Computed values

Q: What does PET-MAD-S 1.6 (machine-learned potential) give for InGaB2N4 [R3m, no. 160]?
A: The C11 is 224.5 GPa, the C12 is 258.8 GPa, the C13 is 111.1 GPa, the C33 is 636.8 GPa and the C44 is 71.61 GPa.

Task: estimate the r²SCANh result for Sc2InAl3N6 [P-3m1].
Answer: calculated band gap Eg 2.32 eV